DFT results

Task: estimate the RPBE on rescaled r²SCAN geometries result for a free-standing (101) nanofilm (thickness 0.33 nm) of Pt2Si (space group No. 139) ([1-1-1] transport at 300 K, 3 atomic layers, two Pt-terminated surfaces with an as-cut outer Pt–Si interlayer distance of 0.82 Å) (remark: not checked against measurements).
Answer: ballistic conductance per width 3.80 G₀/nm, ballistic conductance per cross-sectional area 0.885 ×10¹⁵ S/m², ratio to the bulk's ballistic conductance per area 1.13 and ratio to the bulk's conductivity (at the same constant relaxation time) 0.807

Q: What does PBEsol on r²SCAN geometries give for an added Ag atom in a-Ta39Al14N47 (largest-void insertion with ionic relaxation, mean of the per-site values) (remark: not checked against measurements; a learned potential made the glass)?
A: The solution energy (against bulk Ag) is 2.14 eV.

Q: What does r²SCAN+rVV10 give for one Kr atom in a-Sc2O3 (most stable site in a single supercell, center 0.8 Å from the nearest unperturbed host atom, shortest guest–host distance d(Kr–O) = 2.69 Å, static) (remark: a learned potential made the glass; bonds of the glass change)?
A: The harmonic wavenumber of the guest with the glass held still (highest mode) is 200 cm-1, the harmonic wavenumber of the guest with the glass held still (2nd highest mode) is 150 cm-1 and the harmonic wavenumber of the guest with the glass held still (3rd highest mode) is 120 cm-1.

Task: estimate the harmonic transition-state theory on RPBE//rev-vdW-DF2 result for the reaction Al(C2H5)2Cl* → Al(C2H5)2* + Cl* on Al-terminated D023-ZrAl3(110) (remark: a reactant or product has no intact minimum).
Answer: log10 of the forward rate constant in s⁻¹ (200 °C) 11.7, log10 of the forward rate constant in s⁻¹ (300 °C) 11.9, log10 of the forward rate constant in s⁻¹ (400 °C) 12.0 and log10 of the reaction probability per collision from the gas (300 °C) -2.0